formula & space group & theory & result \\
\hline
BaSn$_{4}$Sb$_{2}$ & R$\bar{3}$m & r2SCAN+rVV10 & Ba 5p orbital occupancy per atom 6.0; barium 5p band centre (filled states only, Fermi level at zero) -14.27 eV; Sn 5s orbital occupancy per atom 1.7; tin 5s band centre (filled states only, Fermi level at zero) -6.72 eV; Sn 5p orbital occupancy per atom 2.3; tin 5p band centre (filled states only, Fermi level at zero) -3.49 eV \\
wadeite-type K$_{2}$Si$_{4}$O$_{9}$ & - & r2SCAN meta-GGA & K 3p orbital occupancy per atom 6.0; occupied K 3p band centre relative to the VBM -11.66 eV; Si 3p orbital occupancy per atom 0.9; occupied Si 3p band centre relative to the VBM -5.14 eV; O 2p orbital occupancy per atom 5.2; occupied O 2p band centre relative to the VBM -3.05 eV \\
Li$_{4}$PbTiO$_{6}$ & C2 & r2SCAN meta-GGA & O 2p orbital occupancy per atom 5.1; occupied O 2p band centre relative to the VBM -1.74 eV \\
Y$_{3}$P$_{2}$Te & P$\bar{3}$m1 & r2SCAN meta-GGA & Y 4d orbital occupancy per atom 2.0; P 3p orbital occupancy per atom 4.0; phosphorus 3p band centre (filled states only, Fermi level at zero) -3.19 eV; Te 5s orbital occupancy per atom 1.6; tellurium 5s band centre (filled states only, Fermi level at zero) -12.32 eV; Te 5p orbital occupancy per atom 4.6 \\